the gas-phase reaction MgCpMe → MgCp + Me was studied in a collision-limit estimate on PBE0-D3(BJ) (remark: not checked against measurements), where its log₁₀ of the upper-bound high-pressure-limit rate coefficient in s⁻¹ at 200 °C equals -10.8, its log₁₀ of the upper-bound high-pressure-limit rate coefficient in s⁻¹ at 300 °C equals -5.8 and its log₁₀ of the upper-bound high-pressure-limit rate coefficient in s⁻¹ at 400 °C equals -2.3.
Within ωB97M-V/SMD//B3LYP-D4 with no outer waters, the aqueous conversion of [Cu(CN)(H2O)3] (roughly tetrahedral, singlet, ligand bound by 1 C) to [Cu(CN)(H2O)2] (trigonal planar, singlet, ligand bound by 1 C) (balanced by liquid water; ligand, in any protonation state: cyanide) (remark: not checked against measurements) is found to have a standard ΔG at 25 °C of -6.4 kJ/mol.
AlMe3 adsorbed on bare WC(0001), ending in W (adsorbed without dissociation, 1.14/nm²) was studied in r²SCAN+rVV10 (remark: at best metastable, as a reacted form is lower in r2SCAN+rVV10), where its adsorbate-induced work-function shift, Δφ equals -0.89 eV.
Within r²SCAN+rVV10 on r²SCAN geometries, Ru_i in a-SiN:H ([H] = 20 at.%) (charge +3, Fermi level at the gap centre, ⟨lowest-energy site⟩ averaged over the simulation cells) (remark: not checked against measurements; the glass is a bond-switching model; charge or spin leaves the guest in some cells; an electronic state is unsure; the guest binds to a flaw of the glass in some cells) is found to have a formation energy in the Ru-rich limit (bulk Ru reference) of 6.57 eV and a solution energy (atomic Ru reference) of -0.10 eV.